{"compound": "ZrMn2Be3 intermetallic", "space_group": "P6/mmm, hexagonal", "method": "r2SCAN", "modulus of rigidity (G) [GPa]": 104, "elastic modulus [GPa]": 236}
{"compound": "Mg4(BH4)(BO3)2F", "space_group": "P2", "method": "r²SCAN+rVV10", "modulus of rigidity (G) [GPa]": 16, "elastic modulus [GPa]": 45}
{"compound": "CoMo4S8", "space_group": "P3m1", "method": "PBEsol", "modulus of rigidity (G) [GPa]": 35, "elastic modulus [GPa]": 84}
{"compound": "Be4MnO5 (beryllium manganese oxide)", "space_group": "Pmn2_1, orthorhombic", "method": "r²SCAN+U", "modulus of rigidity (G) [GPa]": 114, "elastic modulus [GPa]": 286}